First-principles data

Compound, Theory, Remark, Diffusion barrier of the As_CuV_Cu pair along [1-20] [eV]
grain boundary diffusion of As along the Σ5 (210)[001] symmetric tilt grain boundary in fcc Cu, r²SCAN, this method missed its lab check; may depend on the cell's width, 0.78